## amorphous In-Ga-Zn oxide (In:Ga:Zn = 1:4:1), O atom (bonded to 1 In and 2 Ga at 1.84 to 2.23 Å), defect-free, quenched sample 4
HSE06 on r²SCAN geometries results
remark: such values missed their lab check; a learned potential made the glass
¹⁷O C_Q: 5.33 MHz